Computed values

With HSE06, we obtain for Hg on Si's site in beta-Si3N4 in P63/m (charge -3, spin 1/2, about Cs symmetry) (remark: this charge is never the stable one) a total spin population on the Hg atoms of 0.46 electrons, a total spin population on the N atoms of 0.50 electrons and a total spin population on the Si atoms of 0.05 electrons.